{"formula": "wurtzite AlN", "sg": "P63mc", "case": "Y_Al–H_i, charge state -1, Cs symmetry", "xc": "PBEsol at r2SCAN's lattice", "mean distance from H to 2 Al neighbours (for the defect's H) [Å]": 1.787}